Q: What does DFT-r2SCAN give for a neutral Ni vacancy defect (next to 4 Co, 4 Fe and 4 Pt) in Fe2CoPt3Ni2 in Pmmm (simulation box of 32 atoms)?
A: The near-Fermi-level density of states (DOS, window half-width ≈ 0.4 eV) is 0.487 states/eV per atom, the DOS spin polarization near EF is -45.21 %, the total spin magnetic moment of the cell is 44.4 Bohr magnetons and the maximum local spin moment is 3.385 Bohr magnetons.

Task: estimate the DFT (LDA) result for Co substituting for Ni (next to 8 Cu and 2 Ni) in YNi3Cu9 in P-1 (1 in 6).
Answer: near-Fermi-level density of states (DOS, window half-width ≈ 0.4 eV) 0.587 states/eV per atom, DOS spin polarization near EF -13.51 %, total spin magnetic moment of the cell 1.19 Bohr magnetons and maximum local spin moment 0.963 Bohr magnetons

Task: estimate the DFT-r2SCAN result for a neutral Ge-on-Sn antisite (next to 1 Si and 3 Sn) in Sn3Ge7Si2 in P3m1 (36-atom cell) (remark: doubtful).
Answer: near-Fermi-level density of states (DOS, window half-width ≈ 0.4 eV) 0.111 states/eV per atom

Q: What does DFT-PBEsol give for a neutral As vacancy defect (5-fold site) in MoAs2 in Cmc2_1 (simulation box of 36 atoms)?
A: The near-Fermi-level density of states (DOS, window half-width ≈ 0.4 eV) is 0.487 states/eV per atom.

Q: What does DFT-PBEsol give for SrHfPt in P4/nmm?
A: The near-Fermi-level density of states (DOS, window half-width ≈ 0.4 eV) is 0.886 states/eV per atom.

Q: What does rev-vdW-DF2 give for substitutional O on the N site (site 1 of 5) in Ga3Al3N5Sb in P3m1 (x_O = 20%)?
A: The near-Fermi-level density of states (DOS, window half-width ≈ 0.4 eV) is 0.106 states/eV per atom.

Q: What does AM05 give for substitutional Cl on the Se site (next to 3 Mg and 3 Sc) in MgScSe2 in P-3m1 (1 in every 18 substituted)?
A: The near-Fermi-level density of states (DOS, window half-width ≈ 0.4 eV) is 0.415 states/eV per atom.

Task: estimate the TASK result for PuH3 in P6_3/mmc (remark: not the ground state).
Answer: near-Fermi-level density of states (DOS, window half-width ≈ 0.4 eV) 0.399 states/eV per atom, DOS spin polarization near EF 99.93 % and maximum local spin moment 4.982 Bohr magnetons

Q: What does DFT-r2SCAN give for LaFeSi2 in P2_1/m?
A: The near-Fermi-level density of states (DOS, window half-width ≈ 0.4 eV) is 0.515 states/eV per atom.

Task: estimate the DFT-r2SCAN result for a neutral Ni vacancy (next to 8 Al and 6 Ni) in Ni3CuAl2 in P4/mmm (24-atom cell) (remark: doubtful: the average over energy may be far from the value at the Fermi level itself, and can even change the other way).
Answer: near-Fermi-level density of states (DOS, window half-width ≈ 0.4 eV) 0.447 states/eV per atom

Task: estimate the DFT-PBEsol result for IrRh2NiAl4 in R-3m.
Answer: near-Fermi-level density of states (DOS, window half-width ≈ 0.4 eV) 0.478 states/eV per atom

Q: What does DFT-r2SCAN give for neutral interstitial C in Sc3O in P6_322 (simulation box of 24 atoms)?
A: The near-Fermi-level density of states (DOS, window half-width ≈ 0.4 eV) is 1.030 states/eV per atom.

Task: estimate the TASK result for a neutral Y-on-Te antisite in Y6RhTe2 in P31m (27-atom cell).
Answer: near-Fermi-level density of states (DOS, window half-width ≈ 0.4 eV) 0.784 states/eV per atom

Task: estimate the DFT-HSE06 result for substitutional Au on the Ti site in Cu3Au-type TiPt3 (x_Au = 11.1%).
Answer: near-Fermi-level density of states (DOS, window half-width ≈ 0.4 eV) 0.308 states/eV per atom

Q: What does rev-vdW-DF2 give for ZrTa2NbN4 in P4mm?
A: The near-Fermi-level density of states (DOS, window half-width ≈ 0.4 eV) is 0.393 states/eV per atom.

Q: What does DFT-HSE06 give for a neutral Zn-on-Se antisite defect in Cu2ZnAlSe4 in I-42m (simulation box of 32 atoms)?
A: The near-Fermi-level density of states (DOS, window half-width ≈ 0.4 eV) is 0.315 states/eV per atom.

Q: What does DFT (LDA) give for AgCu3Al3 in R3m?
A: The near-Fermi-level density of states (DOS, window half-width ≈ 0.4 eV) is 0.288 states/eV per atom.

Q: What does DFT-PBEsol give for SnGe3 in C2?
A: The near-Fermi-level density of states (DOS, window half-width ≈ 0.4 eV) is 0.062 states/eV per atom.

Q: What does DFT-HSE06 give for Ti substituting for Sc in ScCu5 in F-43m (1 in 4)?
A: The near-Fermi-level density of states (DOS, window half-width ≈ 0.4 eV) is 0.412 states/eV per atom.

Task: estimate the AM05 result for Rh5Ge2Si in Pbam.
Answer: near-Fermi-level density of states (DOS, window half-width ≈ 0.4 eV) 0.520 states/eV per atom

Q: What does DFT-PBEsol give for a neutral Co vacancy (site 4 of 4) in Fe8Co7Ni in I4/mmm (32-atom cell)?
A: The near-Fermi-level density of states (DOS, window half-width ≈ 0.4 eV) is 0.890 states/eV per atom, the DOS spin polarization near EF is -63.96 %, the total spin magnetic moment of the cell is 67.34 Bohr magnetons and the maximum local spin moment is 2.788 Bohr magnetons.

Task: estimate the BEEF-vdW result for a neutral Ge vacancy defect (site 6 of 7) in Ge13C in I-4m2 (simulation box of 28 atoms).
Answer: near-Fermi-level density of states (DOS, window half-width ≈ 0.4 eV) 0.220 states/eV per atom

Task: estimate the DFT-r2SCAN result for a neutral Al-on-Rh antisite defect in LaRhPd2Al4 in R-3m (simulation box of 32 atoms).
Answer: near-Fermi-level density of states (DOS, window half-width ≈ 0.4 eV) 0.435 states/eV per atom

Task: estimate the DFT-r2SCAN result for a neutral Mo vacancy defect (site 1 of 3) in Mo3MnGa2C2 in P3m1 (simulation box of 32 atoms).
Answer: near-Fermi-level density of states (DOS, window half-width ≈ 0.4 eV) 0.428 states/eV per atom, DOS spin polarization near EF -9.77 %, total spin magnetic moment of the cell 9.252 Bohr magnetons and maximum local spin moment 2.592 Bohr magnetons